Computed values

* Mo(110) with a (2×1) array of threefold-coordinated O adatoms at a coverage of 0.5 ML, reaction Ru(tmm)(CO)3 → RuC6H6O2* + CO* (Ru(tmm)(CO)3 = tricarbonyl(trimethylenemethane)ruthenium), 1.12 nm² cell, gas at 10 Pa: transition-state theory on optB88-vdW//r2SCAN+rVV10 (remark: r2SCAN+rVV10 missed its lab check on sticking probabilities; a lower, reacted state exists; the product can fall back, so it assumes a further step that takes 1 s; with estimated vibrations) base-10 logarithm of the per-site net rate in s⁻¹ at 150 °C, assuming no competing reactions -5.2, base-10 logarithm of the per-site net rate in s⁻¹ at 250 °C, assuming no competing reactions -7.2, base-10 logarithm of the per-site net rate in s⁻¹ at 350 °C, assuming no competing reactions -8.5, base-10 logarithm of the per-site net rate in s⁻¹ at 450 °C, assuming no competing reactions -9.4
* Si0.5Ge0.5(100), with OH on each dimer's Si and H on its Ge, on alternate sides of the row, reaction O-[C3H9Si]* + Hf(NMe2)4 → O-Hf(NMe2)3* + [C3H9Si]NMe2 (Hf(NMe2)4 = tetrakis(dimethylamido)hafnium) at a full inhibitor layer of (dimethylamino)trimethylsilane (bound by SiMe3(NMe2) + H* → SiC3H9* + C2H7N; 3.3 per nm²), less one molecule per cell,, 1.22 nm² cell, gas at 10 Pa: transition-state theory on HSE06-D3(BJ)//r2SCAN+rVV10 (remark: not checked against measurements; from a constrained structure, not a true saddle; one random arrangement of the alloy; with estimated vibrations) base-10 logarithm of the per-site net rate in s⁻¹ at 150 °C, assuming no competing reactions -27.1, base-10 logarithm of the per-site net rate in s⁻¹ at 250 °C, assuming no competing reactions -23.2, base-10 logarithm of the per-site net rate in s⁻¹ at 350 °C, assuming no competing reactions -20.5
* hydroxylated hexagonal La2O3(0001), with 10.0 OH per nm², reaction MoCl5 → MoCl4* + Cl* at a full inhibitor layer of aniline (bound by aniline + OH* → C6H6N* + H2O; 3.3 per nm²), less one molecule per cell,, 1.20 nm² cell, gas at 10 Pa: transition-state theory on r2SCAN+rVV10 (remark: not checked against measurements; a product has no bond to the surface, and might desorb; a surface atom is drawn up, over an unknown barrier; from a constrained structure, not a true saddle; other bonds change too; the adsorbed precursor is ionized, so this holds only at about one per cell; the slab has a lower form; the surface has many forms, and lower ones may exist; with estimated vibrations) base-10 logarithm of the per-site net rate in s⁻¹ at 250 °C, assuming no competing reactions 4.1, base-10 logarithm of the per-site net rate in s⁻¹ at 400 °C, assuming no competing reactions 4.1, base-10 logarithm of the per-site net rate in s⁻¹ at 550 °C, assuming no competing reactions 4.0
* pristine W(110), reaction MoCl5 → MoCl5* (between the inhibitors) at a full inhibitor layer of 1-octanethiol (bound by OctSH → C8H17S* + ½ H2; 6.1 per nm²), less one molecule per cell,, 1.48 nm² cell, gas at 10 Pa: transition-state theory on rev-vdW-DF2//r2SCAN+rVV10 (remark: not checked against measurements; from a constrained structure, not a true saddle; the adsorbed precursor is ionized, so this holds only at about one per cell; the inhibitors move aside, over an unknown barrier; the top may be a constrained point on the way into the layer; with estimated vibrations) base-10 logarithm of the per-site net rate in s⁻¹ at 250 °C, assuming no competing reactions -0.7, base-10 logarithm of the per-site net rate in s⁻¹ at 400 °C, assuming no competing reactions -0.7, base-10 logarithm of the per-site net rate in s⁻¹ at 550 °C, assuming no competing reactions -0.7